r²SCAN with spin–orbit coupling gives C6H7N3 [P21/c] a r2SCAN Eg w/ SOC of 3.40 eV.